Calculated properties

With HSE06+D3(BJ)//r2SCAN+rVV10, we obtain for a 4-atom Cu cluster on α-cristobalite SiO2(101) with 4.9 Cl per nm² (lowest form found, unreacted with the surface) (remark: the same calculation in r2SCAN+rVV10 missed its lab check; rests on an intact structure that is metastable against reacting with the surface; the flat form isn't level) an energy gain per atom on clustering of isolated adatoms (positive if clustering is favorable) of 1.37 eV, a per-atom atomization energy of the supported cluster, to free atoms and the bare surface of 1.65 eV and an energy cost of dividing into two surface-bound clusters with 2 and 2 atoms of 1.33 eV.
Calculations on an O atom (bonded to 2 In, 1 Ga and 1 Zn at 1.86 to 2.26 Å) in a-In–Ga–Zn–O with cation ratio In:Ga:Zn = 1:1:2 (non-defective cell, melt-quench realization 6) with r2SCAN with semicore states (remark: such values missed their lab check; a learned potential made the glass) yield a ¹⁷O C_Q of -2.43 MHz.
Calculations on the gas-phase dissociation SOBr2⁺ → SBr2 + O⁺ with ωB97M-V//ωB97X-D3(BJ) (remark: not checked against measurements) yield a dissociation energy D_0 of 7.68 eV.
With ωB97M(2)//PBE0-D3(BJ), we obtain for the gas-phase reaction (CH3)2NNH2 → CH3NCH2 + NH3 (remark: not checked against measurements) a molar enthalpy of reaction at 298 K of -43.7 kJ/mol.
Calculations on a single zinc solute atom on a substitutional site 2.5 Å below the (110) surface of copper with rev-vdW-DF2 (remark: this method missed its lab check on pure metals) yield a substitution energy of Zn for Cu relative to bulk Zn and bulk Cu of -0.24 eV and a segregation energy E$_{seg}$ with respect to the same type of site at a depth of 3.7 Å (negative if this site is favoured) of -0.03 eV.
Calculations on the acid hydrolysis of the Si–C bond in Si(OH)F$_{2}$-CH$_{2}$SiH$_{3}$ (a cluster model of SiC or SiCO) by H$_{3}$O⁺ in aqueous solution (3 additional explicit water molecules, 1 M etchant, associative mechanism) with DLPNO-CCSD(T)/CBS//B3LYP-D4 plus ωB97M-V/SMD solvation (remark: this method missed its lab check; the change with temperature is unreliable; probably too high, as the hydronium must stay beside the bond) yield a base-10 logarithm of the per-bond Eyring rate in s⁻¹ at 80 °C and an etchant concentration of 1 mol L⁻¹ of -18.7 and a base-10 logarithm of the per-bond Eyring rate in s⁻¹ at 160 °C and an etchant concentration of 1 mol L⁻¹ of -14.9.
Calculations on t-phase Hf$_{0.5}$Zr$_{0.5}$O$_{2}$ (P42/nmc) with 12.5% Bi (cation-site basis) and 3.12% compensating O vacancies (O-site basis) (zero stress, one Hf$_{14}$Zr$_{14}$Bi$_{4}$O$_{62}$ special quasirandom structure (SQS)) with r2SCAN+rVV10 (remark: this method missed its lab check; the tetragonal cell is distorted, and is tetragonal only on average) yield a mean static relative permittivity at constant strain of 37.3, a minimum principal value of the static relative permittivity tensor at fixed strain of 23.3, a median principal value of the static relative permittivity tensor, constant strain of 37.5 and a largest principal static ε$_{r}$ at constant strain of 51.3.
Calculations on an O atom (bonded to 3 Hf at 1.95 to 2.23 Å; 0.1 Å into the amorphous SiO2 from the SiO2/HfO2 interface nearest the channel's lower face) in a stack of HfO2/SiO2 on Si0.75Ge0.25(001) strained to Si with HSE06 ΔSCF (remark: atoms' shifts narrowly missed their lab check; one small model of the interface; the alloy is an ordered stand-in) yield a shift in oxygen 1s binding energy from the average for atoms inside the amorphous SiO$_{2}$ layer atop the channel of -1.05 eV.
With ωB97M-V//ωB97X-D3(BJ), we obtain for the gas-phase dissociation BMeBr⁻ → BBr⁻ + CH3 (remark: not checked against measurements) a dissociation energy D_0 of 3.53 eV.
Calculations on the reaction AsH2* + H* → AsH* + H2(g) (elimination from an adsorbed fragment; the group's H leaves with the other site's H) at two bonded surface atoms (Si-AsH2 and Si-H) on Si(110) with all other surface sites terminated by H (simulation box cross-sectional area: 1.25 nm2) with transition-state theory on RPBE//r2SCAN+rVV10 (remark: not checked against measurements; a spin crossing wasn't calculated) yield a common logarithm of the barrier-crossing rate coefficient in s⁻¹ at 400 °C of -0.2, a common logarithm of the barrier-crossing rate coefficient in s⁻¹ at 600 °C of 3.1, a common logarithm of the barrier-crossing rate coefficient in s⁻¹ at 800 °C of 5.2 and a common logarithm of the barrier-crossing rate coefficient in s⁻¹ at 1000 °C of 6.6.
With r2SCAN meta-GGA, we obtain for fluorine substituting for oxygen (F$_{O}$) in InGaZnO$_{4}$ (IGZO) (P2/m) (Ga/Zn row ordering, q = +1, O site with bond lengths Zn–O 1.98 Å (×1) and In–O 2.15–2.17 Å (×3)) (remark: such values missed their lab check) an initial-state O 1s core-level binding energy shift relative to the pristine crystal, averaged over 2 atoms at 2.8 Å from the defect center (lower value of 2 inequivalent site types at that distance) of 0.53 eV, an initial-state ΔE$_{B}$(O 1s) w.r.t. perfect crystal (one atom at r = 2.8 Å from defect center, higher-valued of 2 site types at this r) of 0.59 eV, an O 1s binding energy shift relative to defect-free bulk in the initial-state approximation (single atom 2.9 Å from the defect centre) of 0.34 eV, an O 1s core-electron binding energy shift ΔCEBE referenced to defect-free bulk (initial-state model, mean of 2 atoms at a distance of 3.0 Å from the defect centre) of 0.29 eV, an O 1s core-electron binding energy shift ΔCEBE referenced to defect-free bulk (initial-state model, mean of 5 atoms at a distance of 3.3 Å from the defect centre) of 0.34 eV and an O 1s binding energy shift relative to defect-free bulk in the initial-state approximation (single atom 4.3 Å from the defect centre) of 0.48 eV.
Calculations on Si$_{3}$Ge in the P-4m2 structure with 2.08% substitution of Si by B (7.5×10²⁰ cm⁻³) (ordered alloy, periodic array of neutral dopants, site beside 4 Si, at the undoped r2SCAN lattice, site symmetry -42m, no spin-orbit coupling) with LAK on r2SCAN geometries (remark: the same calculation in HSE06 missed its lab check; another form is close in energy, and other methods may prefer it) yield a calculated doping-induced change in the separation of the host-like conduction and valence band edges of -0.049 eV.
With HSE06-D3(BJ)//r2SCAN+rVV10, we obtain for the reaction MoCl5 → MoCl4* + Cl* at a full inhibitor layer of methanesulfonic acid (bound by MeSO3H + OH* → CH3SO3* + H2O; 3.6 per nm²) on amorphous Al$_{2}$O$_{3}$ with 7.2 OH per 100 Å² of surface (1.11 nm² of surface per supercell) (remark: not checked against measurements; one patch of a glass that a learned potential made; the slab has a lower form) an E$_{TS}$ relative to the separated reactants of 1.58 eV, a barrier height measured from the adsorbed state of 2.80 eV and a change in transition-state energy on inhibition, inhibited minus uninhibited, most favourable site on each surface of 3.54 eV.
Calculations on the electron-attachment-induced cleavage of vapor-phase PO$_{2}$F into neutral POF and the atomic oxygen anion with PBE0-D3(BJ)//ωB97X-D3(BJ) (remark: not checked against measurements) yield a 0 K thermochemical limit for the reaction of 3.30 eV.
With transition-state theory on optB88-vdW//r2SCAN+rVV10 (no better than guessing on published processes), we obtain for the initial uptake of tricarbonyl(1,3-cyclohexadiene)ruthenium after the inhibitor butanethiol (100 Pa; a full layer wherever it stays) on TiN(100) (bare) vs. a-Si$_{3}$N$_{4}$ (NH$_{2}$: 4.3 nm⁻², NH: 4.3 nm⁻²) (P$_{prec}$ = 10 Pa) (remark: r2SCAN+rVV10 missed its lab check on sticking probabilities; first steps on ideal surfaces, not a film's selectivity; one patch of a glass that a learned potential made; the slab has a lower form; this approach missed its lab check on selectivity; uptake on TiN(100) is rough) a lg of the uptake rate on TiN(100) relative to that on Si$_{3}$N$_{4}$, at 150 °C of -51.8, a lg of the uptake rate on TiN(100) relative to that on Si$_{3}$N$_{4}$, at 250 °C of -42.1 and a lg of the uptake rate on TiN(100) relative to that on Si$_{3}$N$_{4}$, at 350 °C of -35.5.
With r2SCAN + defect scattering theory, we obtain for cobalt substituting for silicon (Co$_{Si}$) in VSi$_{2}$ (vanadium disilicide) (P6$_{2}$22) (remark: not checked against measurements; only the initial slope, as a whole at.% may add far less; it's magnetic in only some functionals) an orientationally averaged specific residual resistivity (dilute limit) of 59.9 μΩ cm per at.%, an a-axis residual resistivity per atomic percent in the dilute limit of 68.6 μΩ cm per at.% and a residual resistivity increase per at.% of defects along [001], dilute limit of 42.6 μΩ cm per at.%.